MACE-MPA-0 (machine-learned potential) gives K3MoO3F3 [R3] a bulk modulus of 24 GPa.

DFT-PBEsol predicts that In₂PdAu [Pm, no. 6] (remark: doubtful: it relaxed to a cell whose proportions differ from the given one's by over 8%) has a bulk modulus of 102 GPa.

PET-OMAD-S (machine-learned potential) predicts that ordered Sn₀.₇₅Si₀.₂₅S₂ [P4̄, no. 81] has a bulk modulus of 19 GPa.

DFT-PBEsol predicts that CGe₂Si₂ [Imm2, no. 44] has a bulk modulus of 107 GPa.

DFT-PBEsol gives Ni2TaAl3 [Cmmm] a bulk modulus of 163 GPa.

GFN1-xTB (tight binding) gives Al4PAs3 [Amm2] a bulk modulus of 69 GPa.

DFT-PBEsol predicts that W₅Ta₂ [R3̄m, no. 166] has a bulk modulus of 289 GPa.

DFT-PBEsol predicts that BeCd₆S₇ [R3m, no. 160] has a bulk modulus of 63 GPa.